Computed values

According to WC, ZnMgO2 (#166) has a G_VRH of 94.68 GPa, a Young's modulus (Voigt–Reuss–Hill average) of 239.0 GPa and a ΔE (vs. Pmn21 phase) of -118.8 meV per atom.
According to GGA-PBE, Hf2GeO6 (#164) (remark: doubtful: it includes the strain energy of another functional's geometry) has an E_form of -2.59 eV per atom.
According to DFT-LDA, PdNiTe2Se2 (P2/m) has a cell volume per atom of 20.1 A^3/atom.
At the r²SCAN level, ReMoS3Se (#6) (under biaxial strain of +2% in the (001) plane) shows a density of states within about 0.4 eV of the Fermi energy of 0.421 states/eV per atom.
At the AM05 level, LaAsTe3 (P21/m) (remark: doubtful: it includes the strain energy of another functional's geometry) shows an E_form of -0.73 eV per atom.
At the GGA-PBEsol level, Gd2SiMoO8 (#82) (+1.5% biaxial strain in (001), no Poisson relaxation) shows a largest atomic spin magnetic moment of 6.788 μB, a strain-induced change in total energy of 5.762 meV per atom and an average of the two in-plane principal stresses (tension taken as positive) of 5.424 GPa.
According to GW (G0W0 from PBE), Zr2SrBaO6 (#123) has a theoretical energy band gap of 4.74 eV.
At the DFT-LDA level, Ag2LiScF6 (Fm-3m) (at 6 GPa) shows a harmonic average of the effective mass of holes over crystal directions of 2.243 m0.
At the GGA-PBE level, face-centered cubic rhodium shows a bulk modulus of 258 GPa. Experimentally, it has a bulk modulus of 282 GPa (298 K).
According to HSE06@PBE, Cd3S2Se (#8) (under biaxial strain of -0.75% in the (100) plane) has a theoretical energy band gap of 1.77 eV.
At the GGA-PBEsol level, CaCrCl5 (C2/c) (no spin) shows an a-axis length of 10.50 Å, a unit-cell edge length b of 7.557 Å, a c-axis lattice parameter of 8.818 Å, a crystallographic density Dx of 2.757 g cm⁻³ and an average nearest-neighbor distance of 2.346 Å.
According to PBE+D3(BJ), SnPtS4 (P-3m1) (on the lattice of SnPtSe4) has an average nearest-neighbor distance of 2.544 Å and an average of the 3 shortest interatomic distances from the S site of 2.544 Å.
At the GGA-PBE level, PdNiGeSi (Pmn21) (-1% biaxial strain in the (100) plane) shows a cell volume per atom of 14.4 A^3/atom.
According to GLLB-SC, Mg3STe2 (#156) has an electron effective mass m* of 0.27 m0.
According to GGA-PBEsol, GaIn2P3 (#119) (lattice parameters set to In2GaAs3 values) (remark: doubtful: a control may not isolate what it is meant to, or may not be quite as described) has a G_VRH of 33.90 GPa, a Young's modulus (Voigt–Reuss–Hill average) of 79.52 GPa, an elastic constant C11 of 89.81 GPa, an elastic constant C12 of 6.79 GPa, an elastic constant C13 of 24.14 GPa and an elastic constant C33 of 75.15 GPa.
At the HSEsol level, lead tetrafluoride (#139) (at p = 4 GPa) shows a theoretical energy band gap of 3.69 eV.